crystal, symmetry, system, functional, DOS within ~0.2 eV of EF [states/eV per atom]
rocksalt HfC, Fm-3m, "(0 0 1) slab, 18.4 Å slab", WC, 0.116